{"formula": "m-HfO2", "case": "C-W pair (C(O)–W(Hf)), charge -2, spin 1, on the O site with 4 Hf at a mean 2.20 Å, about C1 symmetry, nucleus: Hf with 6 O at 2.08 to 2.30 Å and 1 C at 2.10 Å, 3.88 Å from the atom with the most spin", "xc": "PBEsol on HSE06 geometries", "net spin on the atom (in its Voronoi cell) [electrons]": 0.073}